* bixbyite In2O3 (space group Ia-3, cubic), nearest-neighbor H_i–N_O pair, net magnetization 1 μB (q = +1), 0 μB (q = 0), metastable geometry for q = 0: HSE06 (remark: one charge is never the lowest (negative U); such barriers missed their lab check, and real ones can be far lower) classical electron trapping barrier from configuration-coordinate potential energy curves, defect charge +1 before capture 0.00 eV, ΔE_b for e⁻ capture (Marcus), initial charge state +1 0.00 eV
* Si2N2O (space group Cmc21, orthorhombic), Cu_Si, μ_tot(q = 0) = 3 μB, μ_tot(q = -1) = 2 μB: DD-r2SCAN (remark: a real capture probably passes through an excited state; from an extrapolated curve; such barriers missed their lab check, and real ones can be far lower) height of the crossing point above the initial-state minimum in the configuration coordinate diagram, hole capture at q = -1 0.42 eV